Simulation summary

C [Fd-3m, no. 227], $\mathrm{v_{C}}$–$\mathrm{B_{C}}$, overall spin moment 2 μB when the defect charge is -1, 1 μB when it is -2
functional: HSE06
remark: the pair isn't bound at some charges; such values missed their lab check
structural relaxation energy of the q = -1 state from the atomic positions of the q = -2 state: 0.19 eV
mean number of phonons emitted (Huang–Rhys factor) on relaxing in charge state -1 from the charge -2 geometry: 2.9
1D effective phonon energy ħΩ, charge -1, -1/-2 CCD: 66 meV
structural relaxation energy of the q = -2 state from the atomic positions of the q = -1 state: 0.16 eV
mean number of phonons emitted (Huang–Rhys factor) on relaxing in charge state -2 from the charge -1 geometry: 2.7
1D effective phonon energy ħΩ, charge -2, -1/-2 CCD: 60 meV

alpha-Al2O3 [R-3c], interstitial Mo, net spin 2 μB at charge +4 and 3 μB at charge +3
functional: HSE06
remark: the same atoms are lower as another defect; an unsure charge correction; such values missed their lab check
structural relaxation energy of the q = +4 state from the atomic positions of the q = +3 state: 1.12 eV
mean number of phonons emitted (Huang–Rhys factor) on relaxing in charge state +4 from the charge +3 geometry: 13
1D effective phonon energy ħΩ, charge +4, +4/+3 CCD: 81 meV
structural relaxation energy of the q = +3 state from the atomic positions of the q = +4 state: 1.16 eV
mean number of phonons emitted (Huang–Rhys factor) on relaxing in charge state +3 from the charge +4 geometry: 13
1D effective phonon energy ħΩ, charge +3, +4/+3 CCD: 82 meV

4H-SiC [P6$_{3}$mc, no. 186], $\mathrm{C_{i}}$–$\mathrm{P_{C}}$, at the h site of C, total magnetic moment 0 μ_B for q = +3 and 1 μ_B for q = +2, metastable configuration for q = +2
functional: DD-r2SCAN
remark: it has rearranged away from the named sites; the pair isn't bound at some charges; such values missed their lab check
structural relaxation energy of the q = +3 state from the atomic positions of the q = +2 state: 0.87 eV
mean number of phonons emitted (Huang–Rhys factor) on relaxing in charge state +3 from the charge +2 geometry: 15
1D effective phonon energy ħΩ, charge +3, +3/+2 CCD: 55 meV
structural relaxation energy of the q = +2 state from the atomic positions of the q = +3 state: 0.65 eV
mean number of phonons emitted (Huang–Rhys factor) on relaxing in charge state +2 from the charge +3 geometry: 12
1D effective phonon energy ħΩ, charge +2, +3/+2 CCD: 52 meV

beta-Si$_{3}$N$_{4}$ [P6$_{3}$/m, no. 176], $\mathrm{Ti_{Si}}$–$\mathrm{C_{Si}}$, spin-polarized, total moment 0 μB at charge state -2 and 1 μB at charge state -3, not the lowest-energy structure but a metastable one at charge state -3
functional: DD-r2SCAN
remark: the spin is unsure; such values missed their lab check
structural relaxation energy of the q = -2 state from the atomic positions of the q = -3 state: 0.76 eV
mean number of phonons emitted (Huang–Rhys factor) on relaxing in charge state -2 from the charge -3 geometry: 13
1D effective phonon energy ħΩ, charge -2, -2/-3 CCD: 50 meV
structural relaxation energy of the q = -3 state from the atomic positions of the q = -2 state: 0.76 eV
mean number of phonons emitted (Huang–Rhys factor) on relaxing in charge state -3 from the charge -2 geometry: 13
1D effective phonon energy ħΩ, charge -3, -2/-3 CCD: 49 meV

hexagonal GaN, $\mathrm{v_{Ga}}$–$\mathrm{Fe_{Ga}}$, overall spin moment 3 μB when the defect charge is +1, 2 μB when it is 0
functional: HISS
remark: the spin is unsure; may be a broken-symmetry spin state; such values missed their lab check
structural relaxation energy of the q = +1 state from the atomic positions of the q = 0 state: 0.71 eV
mean number of phonons emitted (Huang–Rhys factor) on relaxing in charge state +1 from the charge 0 geometry: 17
1D effective phonon energy ħΩ, charge +1, +1/0 CCD: 36 meV
structural relaxation energy of the q = 0 state from the atomic positions of the q = +1 state: 0.58 eV
mean number of phonons emitted (Huang–Rhys factor) on relaxing in charge state 0 from the charge +1 geometry: 14
1D effective phonon energy ħΩ, charge 0, +1/0 CCD: 36 meV

InGaZnO$_{4}$ [P2/m, no. 10], $\mathrm{F_{i}}$–$\mathrm{Li_{Zn}}$, ordered cations, spin moment of 2 μB in the 0 charge state and 1 μB in the -1 charge state
functional: DD-r2SCAN
remark: the same atoms are lower as another defect; from an extrapolated curve; such values missed their lab check
structural relaxation energy of the q = 0 state from the atomic positions of the q = -1 state: 1.29 eV
mean number of phonons emitted (Huang–Rhys factor) on relaxing in charge state 0 from the charge -1 geometry: 43

wurtzite AlN [P6$_{3}$mc, no. 186], aluminum-site vanadium, overall spin moment 0 μB when the defect charge is +2, 1 μB when it is +1
functional: DD-r2SCAN
remark: such values missed their lab check
structural relaxation energy of the q = +2 state from the atomic positions of the q = +1 state: 0.82 eV
mean number of phonons emitted (Huang–Rhys factor) on relaxing in charge state +2 from the charge +1 geometry: 9.2
1D effective phonon energy ħΩ, charge +2, +2/+1 CCD: 84 meV
structural relaxation energy of the q = +1 state from the atomic positions of the q = +2 state: 0.85 eV
mean number of phonons emitted (Huang–Rhys factor) on relaxing in charge state +1 from the charge +2 geometry: 9.7
1D effective phonon energy ħΩ, charge +1, +2/+1 CCD: 82 meV

diamond cubic Si, $\mathrm{Cl_{i}}$–$\mathrm{C_{Si}}$, overall spin moment 0 μB when the defect charge is +1, 1 μB when it is 0
functional: DD-r2SCAN
remark: from an extrapolated curve; such values missed their lab check
structural relaxation energy of the q = 0 state from the atomic positions of the q = +1 state: 0.16 eV
mean number of phonons emitted (Huang–Rhys factor) on relaxing in charge state 0 from the charge +1 geometry: 6.5